compound & symmetry & case & observed & method & remark & result \\
\hline
Sr4SbTe2Cl & I4/mmm & -1.2% biaxial strain in the (100) plane & - & PBEsol & doubtful & one-third of the trace of the high-frequency dielectric tensor 6.859; isotropically averaged refractive index n(λ → ∞) 2.619 \\
Rb4AuCl3 & Pm-3m & - & - & LDA & - & hole conductivity effective mass (directional harmonic mean) 1.149 mₑ \\
Zn$_2$InGa & P4/mmm, No. 123 & - & - & r2SCAN & - & DOS near E$_F$ (about ±0.2 eV) 0.331 states/eV per atom \\
BiSb$_3$S$_4$TeSe & Cm, No. 8 & - & - & rVV10 & - & bulk modulus K 32 GPa \\
orthorhombic-II hafnium oxide & - & - & HfO2 (monoclinic, P21/c): highest zone-centre phonon 774 cm⁻¹ (highest Raman-active mode, Raman spectroscopy) & r2SCAN & without LO-TO splitting & ω$_{max}$(Γ) 706 cm^-1 \\
Nb4Cu3 & P6/mmm & - & - & AM05 & - & DOS near E$_F$ (about ±0.2 eV) 0.926 states/eV per atom \\
ZrWCoSi$_2$ & F222, No. 22 & - & - & SevenNet-0 (machine-learned potential) & - & cell volume per atom 15.1 Å³ per atom \\
hexagonal Na3Sb & P63/mmc & at 8 GPa & Na3Sb (hexagonal, Na3As type, P63/mmc): band gap 1.1 eV (n-type) & HSE06 & - & calculated E$_g$^dir 1.765 eV \\
Y$_2$TiNbSi$_2$ & P$\bar{4}$m2, No. 115 & - & - & HSE06 & doubtful: the cells may be in different spin or electronic states, so their differences needn't come from the stated change & DOS near E$_F$ (about ±0.2 eV) 0.401 states/eV per atom \\
TiNbMo$_4$ & F$\bar{4}$3m, No. 216 & - & - & SevenNet-0 (machine-learned potential) & - & lowest ω$_{opt}$(Γ) (< 0 if imaginary) 44.77 cm^-1 \\
CaAl2Se3S & Ccc2 & - & - & PBEsol & - & one-third of the trace of the high-frequency dielectric tensor 5.992; isotropically averaged refractive index n(λ → ∞) 2.448 \\
Ca2PtGaO6 & R-3 & - & - & MACE-MPA-0 (machine-learned potential) & - & lowest ω$_{opt}$(Γ) (< 0 if imaginary) -66.79 cm^-1 \\
Ag$_3$Zn & I4/mmm, No. 139 & - & - & HSE06 & - & DOS near E$_F$ (about ±0.2 eV) 0.238 states/eV per atom; average Fermi velocity 15.27 10⁵ m/s \\
Ge$_3$Se$_4$O$_2$ & P1, No. 1 & under biaxial strain of -2.4% in the (010) plane & - & GW (G0W0@r2SCAN) & - & calculated bandgap energy 2.64 eV \\
Pd$_2$Cu$_2$InSn & I4mm, No. 107 & under biaxial strain of +1.6% in the (110) plane & - & PET-OMAD-S (machine-learned potential) & - & total energy per atom referenced to zero strain 5.069 meV per atom; avg. in-plane stress (+ = tension) 2.950 GPa \\
GaAl6P7 & I-4m2 & - & - & r2SCAN+rVV10 & doubtful & conduction-band effective mass 0.34 mₑ \\
La2PdGa & P4/mmm & - & - & HSE06 & doubtful: it includes the strain energy of another functional's geometry & ΔE$_f$ -0.74 eV per atom \\
TiPtS2Se2 & P-3m1 & at 6 GPa & - & rVV10 & without LO-TO splitting & ω$_{max}$(Γ) 341 cm^-1 \\
CdZn$_2$S$_2$Te & Imm2, No. 44 & using the MgZn$_2$S$_2$Te cell parameters & - & BEEF-vdW & - & calculated E$_g$^dir 0.751 eV \\
Ru$_2$Pt & R32, No. 155 & - & - & vdW-DF-C09 & - & DOS near E$_F$ (about ±0.2 eV) 1.129 states/eV per atom \\
PbTi$_2$SnO$_6$ & R3m, No. 160 & - & - & PBEsol & - & cell volume per atom 12.4 Å³ per atom \\
B$_4$AlN$_2$As$_3$ & R3m, No. 160 & - & - & r2SCAN & - & lowest ω$_{opt}$(Γ) (< 0 if imaginary) -75.67 cm^-1 \\
Au$_2$Pd$_2$In & C2/m, No. 12 & using the Au$_2$Cu$_2$In cell parameters & - & optB88-vdW & - & DOS near E$_F$ (about ±0.2 eV) 0.350 states/eV per atom \\
Mg2Hg4Se5S & Cm & - & - & rSCAN & - & conduction-band effective mass 0.07 mₑ \\
MgMo$_4$AlC$_2$ & P$\bar{6}$m2, No. 187 & - & - & MACE-MPA-0 (machine-learned potential) & without LO-TO splitting & ω$_{max}$(Γ) 404 cm^-1 \\
BeMgZn$_2$Te$_4$ & P$\bar{4}$2m, No. 111 & - & - & r2SCAN+D3(BJ)-ATM & - & cell volume per atom 27.8 Å³ per atom \\
BeZn$_2$CdSe$_4$ & P$\bar{4}$2m, No. 111 & - & - & r2SCAN & - & static dielectric constant 9.4 \\
BaMgSrTe3 & Cmcm & - & - & PET-MAD-S 1.6 (machine-learned potential) & - & lowest ω$_{opt}$(Γ) (< 0 if imaginary) 29.99 cm^-1 \\
Cd$_2$HgZn$_3$S$_6$ & P3m1, No. 156 & - & - & vdW-DF-C09 & - & hole conductivity effective mass (directional harmonic mean) 0.395 mₑ \\
CdGeIn$_4$O$_8$ & R3m, No. 160 & - & - & HISS & - & calculated E$_g$^dir 2.534 eV \\
hexagonal Pd$_2$Ge & - & under biaxial strain of -3% in the (0001) plane & - & HSE12s & - & cell volume per atom 14.7 Å³ per atom \\
Zn$_3$Be$_3$Se$_5$Te & P3m1, No. 156 & - & - & PBEsol & - & calculated E$_g$^dir 1.739 eV \\